compound & functional & remark & log10 of the first-order rate coefficient at the high-pressure limit, in s⁻¹, at 200 °C & log10 of the first-order rate coefficient at the high-pressure limit, in s⁻¹, at 300 °C & log10 of the first-order rate coefficient at the high-pressure limit, in s⁻¹, at 400 °C \\
\hline
the gas-phase reaction Ti(OMe)3(OEt) → TiH(OMe)3 + MeCHO & transition-state theory on ωB97M(2)//PBE0-D3(BJ) & not checked against measurements; the saddle lies below the separated products & -10.0 & -5.9 & -2.9 \\
gas-phase reaction ZrCl3(OtBu) → ZrCl3(OH) + Me2C=CH2 & transition-state theory on PBE0-D3(BJ) & not checked against measurements & -7.7 & -3.9 & -1.2 \\